DFT results

Crystal & Theory & Result \\
\hline
HfO$_{2}$(110) (Fm$\bar{3}$m)/Ca$_{2}$Ta$_{2}$O$_{7}$(110) (Fd$\bar{3}$m) & r2SCAN+rVV10 & work per unit area to separate the interface into two free surfaces 2.00 J/m^2; minimum distance across the interface d$_{min}$ 1.94 Å; interface dipole barrier -0.722 eV \\
I-4 InPS4(100) on Cmcm Sr3Sn2O7(100) & r2SCAN+rVV10 & work per unit area to separate the interface into two free surfaces 0.279 J/m^2; minimum distance across the interface d$_{min}$ 2.63 Å; interface dipole barrier 0.856 eV \\
Ta$_{4}$AlC$_{3}$(0001) (P6$_{3}$/mmc)/Sb(0001) (R$\bar{3}$m) & r2SCAN+rVV10 & work per unit area to separate the interface into two free surfaces 1.87 J/m^2; minimum distance across the interface d$_{min}$ 2.74 Å; contact potential 0.661 eV \\
Pmn21 Cu2HgSiS4(010) on P-3m1 ZrS2(0001) & r2SCAN+rVV10 & work per unit area to separate the interface into two free surfaces 0.295 J/m^2; minimum distance across the interface d$_{min}$ 2.39 Å; interface dipole barrier -0.176 eV \\